Simulation summary

Task: estimate the r²SCAN result for an O atom (bonded to 2 Ga and 1 Zn; 3.00 Å from the defect) at an O vacancy (charge 0; the missing O was bonded to 2 Ga and 1 Zn; nearest metals Ga at 1.4 Å, Ga at 1.7 Å, Zn at 2.1 Å, Ga at 3.5 Å and Ga at 3.8 Å) in amorphous Ga-Zn oxide (Ga:Zn = 2:1) (remark: not checked against measurements; a learned potential made the glass; with the core hole its sign may differ).
Answer: initial-state O 1s core-level binding energy shift relative to the O average in the defect-free film -0.35 eV and initial-state O 1s core-level binding energy shift relative to the same atom in the defect-free structure -0.06 eV

Task: estimate the r²SCAN result for an O atom (neighbours Ga at 1.87 Å (which has 4 O), Zn at 2.13 Å (5 O), Ga at 2.19 Å (5 O), In at 2.26 Å (6 O); 2.6 Å from the defect) at an O vacancy (charge +2; the missing O was bonded to 1 In and 2 Ga; nearest metals In at 2.2 Å, Ga at 2.4 Å, Ga at 2.8 Å, Ga at 2.9 Å and Zn at 3.0 Å) in amorphous In-Ga-Zn oxide (In:Ga:Zn = 1:3:2) (remark: not checked against measurements; a learned potential made the glass; without the cell's charged background, about 0.2 eV higher per unit of positive charge; with the core hole its sign may differ).
Answer: initial-state O 1s core-level binding energy shift relative to the O average in the defect-free film 0.48 eV and initial-state O 1s core-level binding energy shift relative to the same atom in the defect-free structure 0.62 eV

Q: What does r²SCAN give for an O atom (bonded to 3 Ga; 3.34 Å from the defect) at interstitial H (charge -1; as a hydroxyl; nearest metals Ga at 2.6 Å, Ga at 2.7 Å, In at 2.9 Å, Ga at 3.0 Å and Ga at 3.4 Å) in amorphous InGaZnO4 (remark: not checked against measurements; a learned potential made the glass; metals trap two of the electrons, and in HSE06 such forms are almost never as stable as charge +1; includes a lasting rearrangement of the glass; without the cell's charged background, about 0.2 eV higher per unit of positive charge; with the core hole its sign may differ)?
A: The initial-state O 1s core-level binding energy shift relative to the O average in the defect-free film is 0.33 eV and the initial-state O 1s core-level binding energy shift relative to the same atom in the defect-free structure is 0.28 eV.

Task: estimate the r²SCAN result for an O atom (bonded to 1 In and 3 Ga; 2.52 Å from the defect) at an O vacancy holding one H (charge +1; as H on metal; the missing O was bonded to 1 In and 2 Ga; nearest metals Ga at 1.9 Å, In at 2.3 Å, Ga at 2.5 Å, Ga at 2.8 Å and Ga at 3.5 Å) in indium gallium oxide (amorphous, 1 In per 2 Ga) (remark: not checked against measurements; a learned potential made the glass; without the cell's charged background, about 0.2 eV higher per unit of positive charge; with the core hole its sign may differ).
Answer: initial-state O 1s core-level binding energy shift relative to the O average in the defect-free film 0.22 eV and initial-state O 1s core-level binding energy shift relative to the same atom in the defect-free structure 0.16 eV